Simulation summary

[r2SCAN on HSE06 geometries] zinc-blende GaAs [F-43m], Si on As's site next to a vacancy of As, charge -1, spin 1/2, about C1 symmetry (remark: this charge is never the stable one): total spin population on the As atoms = 0.35 electrons, total spin population on the Ga atoms = 0.65 electrons, total spin population on the Si atoms = 0.00 electrons